Formula & System & Method & Remark & Interlayer binding energy of the bilayer [J m-2] \\
\hline
SiP & 2D form, 2L, θ = 180°, P atop Si & rVV10 & - & 0.354 \\
Te2As2S & 2D form, bilayer, parallel stacking, Te over As & rVV10 & - & 0.405 \\
HfSSe & 2D form, bilayer, parallel stacking, Se over S & rev-vdW-DF2 & - & 0.195 \\
Sc2Se3 (scandium selenide) & 2D form, bilayer, 180° twist, Se above subsurface Se & rev-vdW-DF2 & doubtful: two programs disagree under rev-vdW-DF2 & 0.281 \\